First-principles data

Hf3GeC (space group #63) | PBEsol | formation energy -0.85 eV per atom
MgSn2Se2Te (space group P3m1) | optB86b-vdW (remark: doubtful: it includes the strain energy of another functional's geometry) | formation energy -0.63 eV per atom
IrSi2 (space group #225) | RPA@r²SCAN | formation energy -0.42 eV per atom
Ga3AlSbAs3 (space group Pm) | PET-OMat-S (machine-learned potential) | formation energy -0.29 eV per atom
WReTe4 (space group #160) | rVV10 | formation energy 0.16 eV per atom
K2CaSnS4 (space group #10) | BEEF-vdW | formation energy -1.26 eV per atom
Ta3Sc2Zn (space group P4/mmm) | PBEsol | formation energy 0.15 eV per atom
Tl3BiSe4 (space group #139) | PBEsol | formation energy -0.30 eV per atom
PbB2GeO6 (space group #148) | RPA@r²SCAN | formation energy -2.15 eV per atom
Hf4ON (space group #65) | rev-vdW-DF2 (remark: doubtful: it includes the strain energy of another functional's geometry) | formation energy -1.62 eV per atom
TaIrCuAl (space group #216) | PBEsol | formation energy -0.49 eV per atom
Rh2Ni3 (space group #71) | r²SCAN+rVV10 (remark: doubtful: it includes the strain energy of another functional's geometry) | formation energy 0.02 eV per atom
TaNb3Ru4 (space group Imm2) | SCAN (remark: doubtful: it includes the strain energy of another functional's geometry) | formation energy -0.28 eV per atom
beta-Zn2P2O7 (space group C2/m) | WC (remark: doubtful: it includes the strain energy of another functional's geometry) | formation energy -1.97 eV per atom [observed: Zn2P2O7 (C2/c): formation enthalpy = -600 kcal/mol (single crystal, 298.15 K)]
InGa3NAs3 (space group #6) | OFR2 | formation energy -0.25 eV per atom
Ti3Te4 (space group R-3m) | r²SCAN (remark: doubtful: it includes the strain energy of another functional's geometry) | formation energy -0.69 eV per atom
SrNiCuSi (space group #186) | revTPSS (remark: doubtful: it includes the strain energy of another functional's geometry) | formation energy -0.36 eV per atom
Nb4C2PS (space group P-6m2) | LDA (remark: doubtful: it includes the strain energy of another functional's geometry) | formation energy -0.97 eV per atom
ordered In0.25Ga0.75As0.25Sb0.75 (space group #8) | MACE-MPA-0 (machine-learned potential) | formation energy 0.01 eV per atom
ScGe2 (space group #63) | PET-OMAD-S (machine-learned potential) | formation energy -0.66 eV per atom
Na2SiSeO6 (space group #146) | PBEsol | formation energy -1.71 eV per atom
ZrMo2C2 (space group #71) | r²SCAN+D3(BJ) | formation energy -0.44 eV per atom
MgIn2SiO6 (space group #148) | SevenNet-l3i5+D3(BJ) (machine-learned potential) | formation energy -2.15 eV per atom
WAuSe4 (space group #10) | PBEsol | formation energy -0.12 eV per atom